Li₄ThGe₂ (R-3m), temperature: 300, doping: 20 by a constant relaxation time in r2SCAN with spin-orbit coupling -> Seebeck coefficient with 10²⁰ electrons per cm³ at 300 K from the bands alone -10 μV/K, Seebeck coefficient with 10²⁰ holes per cm³ at 300 K from the bands alone -4 μV/K
HgTiO3 (C2/m), temperature: 300, doping: 20 by a constant relaxation time in r2SCAN with spin-orbit coupling -> Seebeck coefficient with 10²⁰ electrons per cm³ at 300 K from the bands alone -149 μV/K, Seebeck coefficient with 10²⁰ holes per cm³ at 300 K from the bands alone 358 μV/K
Li2TbGa (Fm-3m), temperature: 300, doping: 20 by a constant relaxation time in PBEsol with spin-orbit coupling -> Seebeck coefficient with 10²⁰ electrons per cm³ at 300 K from the bands alone -13 μV/K, Seebeck coefficient with 10²⁰ holes per cm³ at 300 K from the bands alone -13 μV/K
BaCdTe₂ (I4/mcm), temperature: 300, doping: 20 by a constant relaxation time in r2SCAN -> Seebeck coefficient with 10²⁰ electrons per cm³ at 300 K from the bands alone -167 μV/K, Seebeck coefficient with 10²⁰ holes per cm³ at 300 K from the bands alone 173 μV/K
Li2TbTl (Fm-3m), temperature: 300, doping: 20 by a constant relaxation time in r2SCAN with spin-orbit coupling -> Seebeck coefficient with 10²⁰ electrons per cm³ at 300 K from the bands alone -21 μV/K, Seebeck coefficient with 10²⁰ holes per cm³ at 300 K from the bands alone -20 μV/K